DFT results

| crystal | symmetry | system | theory | remark | result |
|---|---|---|---|---|---|
| NiSbSn | No. 166 | ε_biax = -1.5% in the (0001) plane | DFT-r2SCAN | - | DOS within ~0.2 eV of EF 0.504 states/eV per atom; elastic strain energy 0.827 meV atom⁻¹; mean in-plane stress (negative in compression) -0.348 GPa |
| Pd4CuIn5 | No. 156 | ε_biax = -1% in the (0001) plane | DFT (LDA) | - | DOS within ~0.2 eV of EF 0.440 states/eV per atom |
| Cu2HgPbS2Te2 | No. 42 | - | DFT-HSE06 | - | DOS within ~0.2 eV of EF 0.126 states/eV per atom |
| Zr4GaSi | No. 97 | - | DFT-PBEsol | - | E_f -0.68 eV atom⁻¹ |
| Na2SrBe2F8 | No. 166 | - | SevenNet-0+D3(BJ) (machine-learned potential) | without LO-TO splitting | highest optical phonon frequency at Γ 803 cm^-1 |
| BaNiCu2 | No. 166 | - | PET-OMat-S (machine-learned potential) | - | cell volume per atom 21.1 Å3/atom |
| Sr2Ca2SiGe | No. 74 | +3% biaxial (001) strain at constant perpendicular cell length | MVS | - | electron effective mass 0.39 m₀ |
| SrMg2Ag4 | I4/mmm | +3% uniaxial strain along [110] | PET-OMat-S (machine-learned potential) | - | elastic strain energy 3.471 meV atom⁻¹; σ (uniaxial, tension positive) 1.688 GPa |
| Ti3GaVSe8 | No. 160 | - | rMS-RPBEl | doubtful: it includes the strain energy of another functional's geometry | E_f -0.94 eV atom⁻¹ |
| Hf3GaC | No. 63 | - | DFT-PBEsol | - | lowest zone-center optical phonon frequency (negative if imaginary) 87.98 cm^-1 |
| Mg3Cu4In | No. 139 | - | DFT-PBEsol | - | C33 114.6 GPa; C44 74.99 GPa; polycrystalline Poisson's ratio ν (Hill average) 0.264; polycrystalline longitudinal sound velocity 4.964 km s⁻¹; transverse acoustic velocity vT in polycrystalline form 2.813 km s⁻¹; Debye temperature derived from elastic moduli 375.9 K |
| Ga2AlN3 | No. 20 | - | DFT-r2SCAN | - | cell volume per atom 11.1 Å3/atom |
| LiHg2TlS4 | I-42m | - | DFT-r2SCAN | - | compression modulus 45 GPa |
| La4AsPTe2 | No. 25 | - | EV93 | - | DOS within ~0.2 eV of EF 0.409 states/eV per atom |
| IrPdNi5 | Imm2 | - | PET-OMat-S (machine-learned potential) | - | E_f 0.07 eV atom⁻¹ |
| Co3Ag4Cu | P2/m | +1.5% biaxial strain in the (001) plane | DFT-PBEsol | - | cell volume per atom 14.0 Å3/atom |
| TaTiCo2 | No. 47 | atomic ordering with P4/mmm symmetry | SOGGA | - | cell volume per atom 13.2 Å3/atom |
| BeCdSiO4 | No. 82 | - | SevenNet-0+D3(BJ) (machine-learned potential) | - | modulus of rigidity (Hill average) 51.30 GPa; Young's modulus (Voigt–Reuss–Hill average) 132.3 GPa; C11 198.0 GPa; C12 95.41 GPa; C13 77.15 GPa; C33 107.9 GPa |
| Pt7Co | No. 225 | - | optB86b-vdW | - | DOS within ~0.2 eV of EF 1.574 states/eV per atom; spin polarization ratio near the Fermi energy -27.72 %; highest spin moment of any atom 2.068 Bohr magnetons |
| PbIn2O4 | Fd-3m | - | DFT-PBEsol | without LO-TO splitting | highest optical phonon frequency at Γ 550 cm^-1 |
| ordered ZnS0.5Se0.5 | No. 59 | - | DFT-r2SCAN | doubtful | DOS within ~0.2 eV of EF 0.140 states/eV per atom |
| SrNbNO2 | Ima2 | - | DFT-r2SCAN | - | cell volume per atom 13.5 Å3/atom |
| MoAg | R-3m | - | TPSS | - | DOS within ~0.2 eV of EF 0.746 states/eV per atom; avg. Fermi velocity vF 6.011 10⁵ m/s |
| PdNi3 | No. 44 | spin polarisation off | DFT-r2SCAN | - | calculated band gap Eg 0.00 eV |
| Ta4Ni | I4/m | - | DFT-r2SCAN | - | ρ 15.54 g/cm³; average nearest-neighbor distance ⟨dNN⟩ 2.752 Å; a-axis lattice constant 7.109 Å; unit-cell edge length c 3.308 Å; ⟨d⟩ from the Ni site to its 8 NNs 2.752 Å |
| Ta5Ir4Pd | No. 123 | - | PET-MAD-S 1.6 (machine-learned potential) | - | compression modulus 222 GPa |
| CuCo2GaTe4 | No. 121 | - | TASK | not the ground state; doubtful | DOS within ~0.2 eV of EF 0.774 states/eV per atom |
| W2CrMn | No. 225 | - | SevenNet-l3i5 (machine-learned potential) | - | compression modulus 262 GPa |
| triclinic copper tungstate | - | - | DFT-PBEsol | - | DOS within ~0.4 eV of EF 0.390 states/eV per atom |
| CdBH5 | No. 15 | ε_biax = -1% in the (001) plane | DFT-r2SCAN | - | electron effective mass 0.59 m₀ |
| K2LaYO4 | P2/m | - | SevenNet-0+D3(BJ) (machine-learned potential) | - | cell volume per atom 17.2 Å3/atom |
| LaPtSbO6 | No. 149 | - | SevenNet-l3i5 (machine-learned potential) | - | C44 50.71 GPa; polycrystalline Poisson's ratio ν (Hill average) 0.354; polycrystalline longitudinal sound velocity 5.217 km s⁻¹; transverse acoustic velocity vT in polycrystalline form 2.482 km s⁻¹; Debye temperature derived from elastic moduli 342.1 K |